First-principles data

r2SCAN+rVV10 run on a-SiO2 (4.1 OH/nm²), etch step (*O)3SiCl + HF(g) → (*O)2SiClF + *OH (HF breaking the Si-O back bond), initial d(Si-O) = 1.61, 1.63, 1.64 Å and d(Si-Cl) = 2.01 Å at the reacting Si, 1.64 Å bond broken, cell area 1.45 nm² (remark: one patch of a glass that a learned potential made; one site of one small amorphous model; the surface is metastable, as it has a lower form; charges from the smooth valence density) finished: total Bader charge of the atoms that came from the gas (at the transition state) = -0.09 e, total Bader charge of the atoms that came from the gas (with the products adsorbed) = -0.16 e
r2SCAN+rVV10 run on β-Si3N4(0001) with 6.0 OH and 6.0 NH per nm², etch step (*N)2(*NH)Si(OH) + HF(g) → (*N)(*NH)SiF(OH) + *NH (HF breaking the Si-N back bond (to *N), with a neighbouring group of the surface as the proton's relay), 1.50 nm² cell (remark: the surface is metastable, as it has a lower form; charges from the smooth valence density) finished: total Bader charge of the atoms that came from the gas (with the products adsorbed) = -0.20 e